Calculated properties

Task: estimate the DFT (PBEsol) result for TiCrCo10 [P1] (remark: doubtful).
Answer: average DOS within approximately ±0.4 eV of the Fermi level 1.198 states/eV per atom, spin polarization near EF -15.79 %, largest single-site spin moment (m_max) 1.259 μB and energy relative to the composition-weighted average of CrCo5 and TiCo5 in their Cm forms 1.088 meV/atom